Simulation summary

formula & symmetry & case & theory & remark & result \\
\hline
tetragonal RhSn$_2$ & I4/mcm & temp. 300 K & r²SCAN & - & median mean free path of heat-carrying phonons 13 nm; median group velocity of heat-carrying phonons 2.3 km s⁻¹; κ-weighted median phonon relaxation time 5.5 ps \\
orthorhombic In$_4$S$_3$ & Pnnm & - & r²SCAN+rVV10 and r²SCAN & - & frequency ω of the strongest infrared-active mode 156 1/cm; integrated intensity of the strongest infrared absorption band 651 km/mol; summed IR intensity ΣI_IR 3503 km/mol; highest polar longitudinal optical phonon frequency 299 1/cm \\
CuAuS4 & P2/c & holes & HSE06+SOC & - & thermopower at 600 K for a doping level of 1e+18 cm⁻³ 579 uV/K; thermopower at 600 K for a doping level of 1e+19 cm⁻³ 392 uV/K; thermopower at 600 K for a doping level of 1e+20 cm⁻³ 209 uV/K; thermopower at 600 K for a doping level of 1e+21 cm⁻³ 81 uV/K \\
trigonal Ge$_2$Te$_3$ & P-31m & temp. 300 K & r²SCAN+rVV10 & - & lattice thermal conductivity (k$_L$) 1.9 W/mK; isotope-pure lattice thermal conductivity (LTC) 1.9 W/mK; lattice thermal conductivity at a grain size of 100 nm 1.4 W/mK; lattice contribution to the thermal diffusivity 1.4 mm²/s; isochoric heat capacity Cv 1.36 MJ/(m³ K); heat-capacity-weighted anharmonic linewidth-to-frequency ratio in percent 2.6 \\
orthorhombic ZnScAlO$_4$ & Imma & temp. 300 K & r²SCAN & - & 50% thermal conductivity accumulation frequency 79 1/cm; 90% thermal conductivity accumulation frequency 234 1/cm \\
Li8GeO6 & P63cm & - & r²SCAN & - & Froehlich coupling parameter of the electron polaron 2.32; e⁻ polaron binding energy 194 meV; electron-polaron mass m$_{pol}$ 0.99 m₀; Fröhlich coupling constant α for holes 7.49; mean polar LO phonon energy 81 meV \\
Ba9Ge4O & I4/m & at 300 K & r²SCAN & - & 50% thermal conductivity accumulation frequency 21 1/cm; 90% thermal conductivity accumulation frequency 87 1/cm \\
orthorhombic Mg$_2$OSe & Pmmn & n-type conduction & r²SCAN+SOC & - & thermopower at 900 K for a doping level of 1e+18 cm⁻³ -557 uV/K; thermopower at 900 K for a doping level of 1e+19 cm⁻³ -364 uV/K; thermopower at 900 K for a doping level of 1e+20 cm⁻³ -202 uV/K; thermopower at 900 K for a doping level of 1e+21 cm⁻³ -91 uV/K \\
Ga2TeSe2 & Cc & electrons & HSE06+SOC & - & thermopower at 600 K for a doping level of 1e+18 cm⁻³ -510 uV/K; thermopower at 600 K for a doping level of 1e+19 cm⁻³ -321 uV/K; thermopower at 600 K for a doping level of 1e+20 cm⁻³ -174 uV/K; thermopower at 600 K for a doping level of 1e+21 cm⁻³ -102 uV/K \\
MgCu2-type BaPd$_2$ & - & - & r²SCAN & without LO-TO splitting & highest optical phonon frequency at Γ 184 1/cm \\
triclinic Lu$_4$Zr$_3$O$_{12}$ & P-1 & - & r²SCAN & - & ε$_s$ 20.3 \\
YBS3 & P21/c & electrons & r²SCAN+SOC & - & thermopower at 600 K for a doping level of 1e+18 cm⁻³ -688 uV/K; thermopower at 600 K for a doping level of 1e+19 cm⁻³ -490 uV/K; thermopower at 600 K for a doping level of 1e+20 cm⁻³ -297 uV/K; thermopower at 600 K for a doping level of 1e+21 cm⁻³ -122 uV/K \\
Rb3CuO2 & P21/c & - & r²SCAN & - & constant-volume specific heat capacity at 298 K 0.390 J/(g K) \\
orthorhombic Sc$_2$Se$_3$ (scandium(III) selenide) & Fddd & positive charge carriers (holes) & HSE06+SOC & - & thermopower at 900 K for a doping level of 1e+18 cm⁻³ 589 uV/K; thermopower at 900 K for a doping level of 1e+19 cm⁻³ 393 uV/K; thermopower at 900 K for a doping level of 1e+20 cm⁻³ 205 uV/K; thermopower at 900 K for a doping level of 1e+21 cm⁻³ 67 uV/K \\
chlorspodiosite (Ca$_2$(PO$_4$)Cl) & - & - & r²SCAN & - & P–O nearest-neighbor distance 1.54 Å; Ca–O nearest-neighbor distance 2.35 Å; Ca–Cl nearest-neighbor distance 2.77 Å \\
hexagonal Ca$_5$V$_3$O$_{12}$(O$_2$) & P6$_3$/m & - & r²SCAN & In frozen waves, with the same functional and other k-points, the mode nearest to the one at 48 cm⁻¹ lies at 76, so that frequency is doubtful; In frozen waves, with the same functional and other k-points, the mode nearest to the one at 318 cm⁻¹ lies at 299, so that frequency is doubtful & slope of ω(P) for the highest-energy phonon 2.6 cm-1/GPa; −∂ln ν/∂ln V for the topmost phonon mode 0.12; K$_0$ 61 GPa \\
monoclinic SrCo$_4$O$_8$ & C2/m & temp. 300 K & r²SCAN+U & - & median v$_g$ of heat-carrying phonons along the direction of lowest κ 3.2 km s⁻¹; median τ of heat-carrying phonons along the direction of lowest κ 25 ps \\
SiTe & Cmc21 & - & r²SCAN & - & Kurtz–Perry effective second-harmonic generation coefficient d$_{KP}$ 266 pm/V; max. d$_{SHG}$ (all polarizations parallel) 555 pm/V; Miller's ratio 0.294 pm/V \\
orthorhombic chrome carbide & - & - & r²SCAN & - & one-dimensional rms displacement of Cr atoms at 0 K 0.036 Å; one-dimensional rms displacement of C atoms at 0 K 0.054 Å \\
CoU2O6 & P321 & at 300 K & r²SCAN+U & - & cutoff frequency for 50% of the phonon heat transport in 100 nm grains 56 1/cm; cutoff frequency for 90% of the phonon heat transport in 100 nm grains 142 1/cm \\
monoclinic ordered MgGeAs$_{1.5}$P$_{0.5}$ & C2 & - & r²SCAN & signs depend on the cell's orientation & ionic Pockels coefficient r61 -0.67 pm/V; ionic Pockels coefficient r43 0.63 pm/V; ionic Pockels coefficient r32 0.53 pm/V; ionic Pockels coefficient r12 -0.67 pm/V; ionic Pockels coefficient r41 0.44 pm/V; ionic Pockels coefficient r63 0.25 pm/V \\
triclinic NdVO$_3$ & P-1 & - & r²SCAN+U & - & average second-order on-site IFC of Nd atoms 199 N/m; average second-order on-site IFC of V atoms 326 N/m; average second-order on-site IFC of O atoms 182 N/m \\
monoclinic GaSi$_3$C$_3$N & Pm & - & r²SCAN & without LO-TO splitting & highest optical phonon frequency at Γ 854 1/cm \\
orthorhombic KAlBr$_4$ (potassium tetrabromoaluminate) & Pnna & - & r²SCAN+rVV10 & - & F$_{vib}$ including zero-point energy at 50 K 24 meV per atom; F$_{vib}$ including zero-point energy at 100 K 16 meV per atom; F$_{vib}$ including zero-point energy at 200 K -14 meV per atom; F$_{vib}$ including zero-point energy at 298 K -55 meV per atom; F$_{vib}$ including zero-point energy at 600 K -222 meV per atom; F$_{vib}$ including zero-point energy at 1000 K -504 meV per atom \\